We ran r²SCAN+rVV10 on the reaction SiH3(NSi2H6) → SiH2(NSi2H6)* + H* at a full inhibitor layer of butanethiol (bound by BuSH → C4H9S* + ½ H2; 5.6 per nm²), less one molecule per cell, on bare TiN(100) (1.78 nm² cell) (remark: the reference layer relaxed to a lower form) and found that its Si–H distance between the reacting atoms in the transition state is 2.39 angstrom, its Si–N distance between the reacting atoms in the transition state is 2.83 angstrom and its H–Ti distance between the reacting atoms in the transition state is 1.91 angstrom.

When the reaction SiH3(NSi2H6) → SiH2(NSi2H6)* + H* at a full inhibitor layer of aniline (bound by aniline → C6H6N* + ½ H2; 5.4 per nm²), less one molecule per cell, on bare Cu(111) (1.48 nm² cell) is calculated with r²SCAN+rVV10 (remark: an unconfirmed saddle), the Si–H distance between the reacting atoms in the transition state is 1.90 angstrom and the H–Cu distance between the reacting atoms in the transition state is 1.57 angstrom.